Computed values

Within GGA-PBEsol, Re substituting for Ru (next to 5 As and 1 P) in Ru2As3P (Pm) (1 in 8) (remark: doubtful: the moment doesn't fit the electron count, so bands are partly filled on this k-mesh) is found to have a net spin magnetisation per cell of 0.501 μB and a largest on-site spin moment of 0.226 μB.

Within HSE, the point defect Cr(Mg) (6-fold site) in Mg3Nb6O11 (P-3m1) (1/6 substitution) (remark: doubtful) is found to have a net spin magnetisation per cell of 2.001 μB.

The point defect Ni(Fe) in CaFeSbO5 (C2/c) (1/4 substitution) was studied in r²SCAN+rVV10, where its net spin magnetisation per cell equals 2 μB and its largest on-site spin moment equals 3.835 μB.

Within MS1, C substituting for P in CsRbCd2P2 (P-3m1) (1 in 8) (remark: doubtful) is found to have a net spin magnetisation per cell of 0.440 μB and a largest on-site spin moment of 0.184 μB.

The point defect P(O) (site 2 of 3) in Ba2In2O5 (Ima2) (1/20 substitution) was studied in GGA-PBEsol, where its net spin magnetisation per cell equals 1 μB and its largest on-site spin moment equals 0.418 μB.

Within Hartree-Fock, the point defect C(N) (site 3 of 7) in YSc5InN7 (Cm) (1/28 substitution) (remark: doubtful: a missing or small moment may come from starting with too little spin, or none) is found to have a net spin magnetisation per cell of 0.000 μB and a largest on-site spin moment of 0.000 μB.

Within LDA, the point defect Ni(Ga) (6-fold site) in monoclinic Ga2O3 (dopant: Ni, 12.5%) is found to have a net spin magnetisation per cell of 1 μB and a largest on-site spin moment of 0.716 μB.

The point defect Ni(In) (site 2 of 2) in gamma-InSe (1/14 substitution) was studied in DSH (remark: doubtful), where its net spin magnetisation per cell equals 1 μB.

Within r²SCAN+rVV10, a neutral Mo vacancy (site 1 of 2) in Mo3VSe8 (P-6m2) (36-atom cell) (remark: doubtful) is found to have a net spin magnetisation per cell of 4.869 μB.

Within HSE, the neutral point defect V(Rb) (site 3 of 3) in ordered Rb1.5K0.5CuP (Pm) (periodic cell with 32 atoms) (remark: doubtful) is found to have a net spin magnetisation per cell of 1 μB.

The neutral point defect H(i) in C (Fd-3m) (periodic cell with 54 atoms) was studied in r²SCAN, where its net spin magnetisation per cell equals 1 μB and its largest on-site spin moment equals 0.314 μB.

Within r²SCAN+D3(BJ)-ATM, the neutral point defect V(Cl) (site 1 of 2) in ordered K0.5Na0.5SnCl3 (R3) (periodic cell with 30 atoms) is found to have a net spin magnetisation per cell of 1 μB and a largest on-site spin moment of 0.272 μB.

Within BLYP, the point defect Tl(Pb) (site 1 of 2) in Pb3O4 (Pbam) (dopant: Tl, 16.7%) (remark: doubtful) is found to have a net spin magnetisation per cell of 0.102 μB and a largest on-site spin moment of 0.011 μB.

Within optPBE-vdW, Se substituting for Te (site 3 of 4) in Mo3VTe8 (P-6m2) (1 in 24) is found to have a net spin magnetisation per cell of 2.935 μB and a largest on-site spin moment of 1.013 μB.

Within r²SCAN+rVV10, the point defect In(Ni) in Ni2GeO4 (Fd-3m) (1/8 substitution) (remark: doubtful: the moment doesn't fit the electron count, so bands are partly filled on this k-mesh) is found to have a net spin magnetisation per cell of 13.29 μB and a largest on-site spin moment of 1.663 μB.

The point defect P(O) (next to 3 Mg and 1 Ti) in inverse spinel Mg2TiO4 (Imma) (1/16 substitution) was studied in r²SCAN, where its net spin magnetisation per cell equals 1 μB and its largest on-site spin moment equals 0.351 μB.